PBE gives cubic LiHgP (space group F-43m) (remark: doubtful) a longitudinal sound velocity vl (polycrystalline) of 3.704 km s⁻¹, an isotropic aggregate VS of 2.120 km s⁻¹ and a ΘD (elastic) of 260.7 K. PET-OMat-S (machine-learned potential) gives antiperovskite Sc₃AlC (space group Pm-3m) a V/N of 18.4 Å^3/atom. MACE-MPA-0 (machine-learned potential) predicts that hexagonal SnC (space group P6₃/mmc) (remark: doubtful: it relaxed to a cell whose proportions differ from the given one's by over 8%) has a V/N of 15.1 Å^3/atom. revPBE predicts that a two-dimensional structure of ordered ReMoS₂.₅Se₁.₅ (remark: doubtful) has an electron affinity of 3.98 eV.